{"formula": "Ti3N", "sg": "P6_322", "xc": "r²SCAN", "ρ [g/cm3]": 4.75, "energy relative to competing phases [meV/atom]": 14, "cohesive energy [eV atom⁻¹]": 5.79, "DOS at the Fermi level [per eV per atom]": 0.35}
{"formula": "Sr2ZnGeS5", "sg": "P4/nmm", "xc": "r²SCAN", "ρ [g/cm3]": 3.38, "energy relative to competing phases [meV/atom]": 280, "cohesive energy [eV atom⁻¹]": 3.85, "DOS at the Fermi level [per eV per atom]": 0.02}
{"formula": "AsF5", "sg": "P6_3/mmc", "xc": "r2SCAN+rVV10", "ρ [g/cm3]": 3.43, "energy relative to competing phases [meV/atom]": -334, "cohesive energy [eV atom⁻¹]": 3.50}
{"formula": "MnRhO2(SeO3)", "sg": "P-1", "xc": "r2SCAN+U+rVV10", "ρ [g/cm3]": 5.00, "energy relative to competing phases [meV/atom]": 134}
{"formula": "Zr6AlGe", "sg": "P-1", "xc": "r²SCAN", "ρ [g/cm3]": 6.32, "energy relative to competing phases [meV/atom]": 51, "cohesive energy [eV atom⁻¹]": 5.61, "DOS at the Fermi level [per eV per atom]": 0.86}
{"formula": "MnAlGe2", "sg": "Cmcm", "xc": "r²SCAN", "ρ [g/cm3]": 6.19, "energy relative to competing phases [meV/atom]": 219, "cohesive energy [eV atom⁻¹]": 3.59, "DOS at the Fermi level [per eV per atom]": 0.25}
{"formula": "La7Ti4OsO21", "sg": "P-3c1", "xc": "r2SCAN+U", "ρ [g/cm3]": 6.78, "energy relative to competing phases [meV/atom]": 28}
{"formula": "NiMo2O7", "sg": "P2_1/c", "xc": "r2SCAN+U+rVV10", "ρ [g/cm3]": 5.14, "energy relative to competing phases [meV/atom]": 51}
{"formula": "ZnGaSnSb3", "sg": "C222_1", "xc": "r2SCAN+rVV10", "ρ [g/cm3]": 5.68, "energy relative to competing phases [meV/atom]": 3, "cohesive energy [eV atom⁻¹]": 2.88}
{"formula": "Ti2Si5", "sg": "Pmma", "xc": "r²SCAN", "ρ [g/cm3]": 3.72, "energy relative to competing phases [meV/atom]": 62, "cohesive energy [eV atom⁻¹]": 5.08, "DOS at the Fermi level [per eV per atom]": 0.26}
{"formula": "Zn5N3", "sg": "R-3", "xc": "r²SCAN", "ρ [g/cm3]": 6.38, "energy relative to competing phases [meV/atom]": 75, "cohesive energy [eV atom⁻¹]": 2.67, "DOS at the Fermi level [per eV per atom]": 0.16}
{"formula": "Sr10Ni5O19", "sg": "C2/m", "xc": "r²SCAN", "ρ [g/cm3]": 5.52, "energy relative to competing phases [meV/atom]": 30, "cohesive energy [eV atom⁻¹]": 5.05, "DOS at the Fermi level [per eV per atom]": 0.16}
{"formula": "ErFe3N4", "sg": "P3_121", "xc": "r²SCAN", "ρ [g/cm3]": 6.85, "energy relative to competing phases [meV/atom]": 122}
{"formula": "Sc6Si", "sg": "P2_1", "xc": "r²SCAN", "ρ [g/cm3]": 3.07, "energy relative to competing phases [meV/atom]": 61, "cohesive energy [eV atom⁻¹]": 4.37, "DOS at the Fermi level [per eV per atom]": 0.78}
{"formula": "Lu2NiO4", "sg": "Pnma", "xc": "r2SCAN+U", "ρ [g/cm3]": 9.55, "energy relative to competing phases [meV/atom]": 173}
{"formula": "ScGa3O3", "sg": "P-31m", "xc": "r²SCAN", "ρ [g/cm3]": 4.62, "energy relative to competing phases [meV/atom]": 309, "cohesive energy [eV atom⁻¹]": 4.84, "DOS at the Fermi level [per eV per atom]": 0.09}